LDA run on NaLiMg4In2Se8 (space group Pm, monoclinic) (remark: doubtful: it includes the strain energy of another functional's geometry) finished: mixing enthalpy with respect to Ama2 NaMg2InSe4 and Ama2 LiMg2InSe4 = 3.827 meV atom⁻¹